Simulation summary

According to PET-MAD-S 1.6 (machine-learned potential), Ti4Mg3 (P6/mmm, hexagonal) has a volume of 18.6 Å³ per atom. According to HSE, CdTi5 (P-6m2, hexagonal) (at p = 10 GPa) has a volume of 16.5 Å³ per atom. At the r²SCAN level, SrGa5 (P6/mmm) shows a volume of 20.8 Å³ per atom. According to PET-OMat-S (machine-learned potential), A15 V3Al has a volume of 13.9 Å³ per atom.